{"compound": "amorphous In-Ga-Zn oxide (In:Ga:Zn = 1:1:2)", "system": "O atom (bonded to 1 In, 1 Ga and 2 Zn; 3.07 Å from the defect) at interstitial H (charge +1; as a hydroxyl; nearest metals Ga at 2.4 Å, Zn at 2.6 Å, Zn at 2.8 Å, Ga at 2.8 Å and In at 3.0 Å)", "method": "HSE06 on r²SCAN geometries", "remark": "such values missed their lab check; a learned potential made the glass", "¹⁷O C_Q [MHz]": -3.12}
{"compound": "indium(III) nitride (InN)", "system": "zinc atom occupying an indium lattice site", "method": "r²SCAN", "unpaired electron count at charge 0": 1, "unpaired electron count at charge -1": 0.0, "on-site magnetic moment of Zn in the 0 charge state, integrated over the PAW sphere [μ_B]": 0.03}
{"compound": "the reaction Al(CH3CH(CH2)CH3)2(N(CH3)2)* → Al(CH3CH(CH2)CH3)(N(CH3)2)* + CH3CH(CH2)CH3* on Al-terminated Al3Ti(110)", "method": "RPBE//rev-vdW-DF2", "remark": "this method puts whole depositions too far uphill", "energy of reaction with all species adsorbed separately [eV]": -0.52}
{"compound": "amorphous indium gallium zinc oxide with an atomic ratio of In:Ga:Zn = 1:4:1", "system": "O atom (bonded to 1 In, 1 Ga and 1 Zn; 2.94 Å from the defect) at an O vacancy holding one H (charge +1; as H on metal; the missing O was bonded to 1 In and 2 Ga; nearest metals Zn at 2.0 Å, In at 2.3 Å, Ga at 2.7 Å, Ga at 3.1 Å and Ga at 3.4 Å)", "method": "HSE06 on r²SCAN geometries", "remark": "such values missed their lab check; a learned potential made the glass; includes a lasting rearrangement of the glass", "¹⁷O C_Q [MHz]": 5.58}
{"compound": "cyclo-C(CCH)CHCHCHCH adsorption structure on IrAl(110) with Al/Ir surface termination", "method": "r²SCAN+rVV10//rev-vdW-DF2", "remark": "the same calculation in rev-vdW-DF2 missed its lab check", "E_f (vs. CH₄(g), H₂(g)) [eV]": 8.55}
{"compound": "palladium silicide (Pd₂Si)", "space_group": "P6̄2m, No. 189", "system": "random distribution of silicon vacancies, 12.2 per 100 lattice sites, or 37% of the Si sites", "method": "LDA on PBEsol geometries", "remark": "the lattice partly rebuilt itself on relaxing; a cell changed shape, which a film might not allow", "g(E_F), electronic density of states per atom at the Fermi level [states/(eV atom)]": 0.42}
{"compound": "a-HfO₂ with 6.7 F/nm²", "system": "ligand transfer F* + Al(CH3)3 → CH3* + AlF(CH3)2, which hands CH3 to a top Hf atom (originally bonded to 5 F and 1 O), 1.19 nm² cell", "method": "rev-vdW-DF2//r²SCAN+rVV10", "remark": "r2SCAN+rVV10 missed its lab check on barriers; a higher saddle may lie on the way; a lower path may exist; one patch of a glass that a learned potential made; the surface is metastable, as it has a lower form", "intrinsic barrier from the adsorbed state [eV]": 0.66, "E_TS − E_separated reactants [eV]": -0.30, "energy barrier of the back reaction from the adsorbed products [eV]": 0.90, "overall activation barrier including product desorption (maximum energy increase from any state to a subsequent one) [eV]": 1.37}
{"compound": "amorphous In-Zn-O with In:Zn = 1:1", "system": "O atom (bonded to 3 In and 1 Zn; to 2 In and 1 Zn without the defect; 2.98 Å from the defect) at interstitial H (charge +1; as a hydroxyl; nearest metals In at 2.6 Å, In at 2.6 Å, In at 2.7 Å, In at 2.8 Å and In at 2.8 Å)", "method": "r²SCAN", "remark": "not checked against measurements; a learned potential made the glass; includes a lasting rearrangement of the glass; without the cell's charged background, about 0.2 eV higher per unit of positive charge; with the core hole its sign may differ", "O 1s binding energy shift in the initial-state approximation, relative to the O mean in the pristine film [eV]": 0.29, "initial-state contribution to the O 1s binding energy shift, referenced to the same atom with no defect present [eV]": -0.02}
{"compound": "pristine (110) facet of W", "system": "ordered monolayer of the sulfonic acid C10H5F17O3S (R-SO3H → RSO3* + ½ H2, R = 1H,1H,2H,2H-perfluorodecyl)", "method": "BEEF-vdW on rev-vdW-DF2 geometries", "remark": "this kind of calculation missed its lab check", "SAM packing density with the lowest energy per adsorbate (2.36 vs 2.83 vs 3.54) [molecules/nm²]": 2.83}
{"compound": "InGaZnO₄ with an amorphous structure", "system": "Ga atom (with a share of the trapped electrons; neighbours O at 1.93, 1.94 and 2.00 Å; nearest metal In at 2.63 Å; 1.86 Å from the defect) at an O vacancy (charge 0; the missing O was bonded to 1 In and 2 Ga; nearest metals Ga at 1.9 Å, In at 2.2 Å, Ga at 3.0 Å, In at 3.0 Å and Zn at 3.5 Å)", "method": "LAK on r²SCAN geometries", "remark": "such values missed their lab check; a learned potential made the glass; includes a lasting rearrangement of the glass; the sign means little, as η is near 1", "nuclear quadrupole coupling constant C_Q of ⁷¹Ga [MHz]": 19.7, "quadrupolar asymmetry": 0.93}
{"compound": "gas-phase reaction FeCl2 → FeCl + Cl", "method": "ωB97M(2)//PBE0-D3(BJ)", "remark": "a ground state's spin is unsure", "bond dissociation energy at 298 K (as an enthalpy) [kJ mol⁻¹]": 456.6}
{"compound": "clean AlN(101̄0) surface", "system": "C atom (in C2H3O2; bonded to 2 O and C) of reacted acetic acid (split into C2H3O2 (on Al) and H (on N)), coverage 1.08 per nm²", "method": "HSE06 ΔSCF on r²SCAN+rVV10 geometries", "remark": "not checked against measurements; other products may be lower; less sure, as electrons probably drifted into a level that the hole pulls down", "C 1s BE shift (reference: C attached to C and 2 O in AcOH vapor) [eV]": -1.14}
{"compound": "clean MgO(100) surface", "system": "surface O atom (bonded to H and 5 Mg; donating an H bond to F; 0.1 Å above the adsorbate-free surface's top heavy atom) beside reacted HF (split into F (on Mg) and H (on O)), coverage 0.71 per nm²", "method": "r²SCAN+rVV10", "remark": "other products may be lower", "d(O–H) [angstrom]": 1.04, "shortest O–Mg bond length [angstrom]": 2.06, "d_max(O–Mg) [angstrom]": 2.38, "d(H···F) of the donated H-bond [angstrom]": 1.39}
{"compound": "YPd₂Si₂", "space_group": "I4/mmm, No. 139", "method": "PBEsol + Boltzmann transport", "remark": "the same calculation in r2SCAN missed its lab check", "a-axis phonon-limited resistivity at 673 K [uOhm cm]": 51.5, "ρ_ph along the c axis at 673 K [uOhm cm]": 22.1, "ρ_ph,avg at 673 K (average over directions) [uOhm cm]": 35.7}
{"compound": "loss of one F atom from adsorbed BF₃ to the Mo(321) surface, leaving BF₂* and F*", "method": "harmonic transition-state theory on rev-vdW-DF2", "remark": "this method missed its lab check on barriers", "log₁₀ of the forward rate constant k_f (s⁻¹) at 200 °C": 10.7, "log₁₀ of the forward rate constant k_f (s⁻¹) at 300 °C": 11.1, "log₁₀ of the forward rate constant k_f (s⁻¹) at 400 °C": 11.3, "log10 of the reverse reaction rate per site in s⁻¹ at unit coverages and 300 °C": 5.3, "log10 of the probability of reaction per surface impingement from the gas at 300 °C": 0.0}
{"compound": "a-SiO₂ with a surface OH coverage of 4.1 per nm²", "system": "reaction [CH3O3S]* + HfCl4 → Cl* + [CH3O3S]HfCl3 at a full inhibitor layer of methanesulfonic acid (bound by MeSO3H + OH* → CH3SO3* + H2O; 3.4 per nm²), less one molecule per cell,, 1.45 nm² cell", "method": "HSE06-D3(BJ)//r²SCAN+rVV10", "remark": "not checked against measurements; an unconfirmed saddle; one patch of a glass that a learned potential made; the slab has a lower form", "energy of the transition state with respect to the separated reactants [eV]": -0.14, "transition-state energy relative to the adsorbed state [eV]": 1.12}
{"compound": "Zn(acac)* → Zn* + acac* on the Rh(111) surface", "system": "acac: acetylacetonate", "method": "rev-vdW-DF2", "remark": "this method puts whole depositions too far uphill", "energy of reaction with all species adsorbed separately [eV]": 0.03}
{"compound": "monoclinic (P21/c) ZrO2 with Bi on 6.25% of the cation sites and compensating vacancies on 1.56% of the O sites", "system": "stress-free, one quasi-random Zr30Bi2O63 cell", "method": "LDA", "remark": "not checked against measurements", "one third of the trace of the optical dielectric tensor": 5.43}
{"compound": "the gas-phase dissociative electron attachment e⁻ + TMDSO → (CH3)2SiHOSi(CH3)2⁻ + H", "system": "parent molecule: 1,1,3,3-tetramethyldisiloxane", "method": "PBE0-D3(BJ)//ωB97X-D3(BJ)", "remark": "not checked against measurements", "minimum energy thermochemically required for the reaction at 0 K [eV]": 2.86}
{"compound": "amorphous In-Zn-O with In:Zn = 1:5", "system": "Zn atom (neighbours O at 1.86, 1.93, 2.00 and 2.06 Å; nearest metal In at 2.93 Å; 4.37 Å from the defect) at interstitial H (charge 0; as H on metal; nearest metals Zn at 1.7 Å, Zn at 1.7 Å, In at 2.8 Å, Zn at 3.0 Å and In at 3.0 Å)", "method": "HSE06 on r²SCAN geometries", "remark": "a learned potential made the glass; the structure isn't a minimum in HSE06; this form is never the stable one in HSE06", "local s spin magnetization inside the PAW sphere [electrons]": -0.013, "on-site p spin magnetisation within the PAW radius [electrons]": -0.005, "d-orbital spin population in the atom's PAW sphere [electrons]": 0.061}
{"compound": "loss of one Cl atom from adsorbed AlH₂Cl to the Ir(111) surface, leaving AlH₂* and Cl*", "method": "harmonic transition-state theory on optB88-vdW//rev-vdW-DF2", "remark": "the same calculation in rev-vdW-DF2 missed its lab check on barriers; the barrier may be far too high, as the path may not begin at the reactant's lowest pose", "log10 of the probability of reaction per surface impingement from the gas at 300 °C": 0.0}
{"compound": "NH₂/NH-terminated a-Si₃N₄ (4.3 NH₂ nm⁻², 4.3 NH nm⁻²)", "system": "surface Si atom (bonded to 4 N; 3.6 Å below the adsorbate-free surface's top heavy atom) beside intact adsorbed Hf(NMe2)4, coverage 0.86 per nm²", "method": "r²SCAN+rVV10", "remark": "one small patch, and a learned potential made the glass; the surface is metastable, as it has a lower form; a bond of the surface opens", "shortest Si–N bond length [angstrom]": 1.73, "d_max(Si–N) [angstrom]": 1.77}
{"compound": "the gas-phase reaction InMe2(NHiPr) → InMe2(NH2) + propene", "method": "PBE0-D3(BJ)", "transition-state imaginary wavenumber (magnitude) [cm^-1]": 1319, "transition-state C-H bond length (bond being broken) [angstrom]": 1.644, "transition-state N-C bond length (bond being broken) [angstrom]": 1.545, "r‡(N···H), forming [angstrom]": 1.180}
{"compound": "Cl on O's site in amorphous In-Ga oxide (In:Ga = 1:2)", "method": "DD-PBE0", "remark": "a learned potential made the glass; not checked against measurements; some of its traps are shallow in r2SCAN, and may ionise in a larger cell", "std. dev. of the charge-state transition level ε(+1/-1) over sites [eV]": 0.23}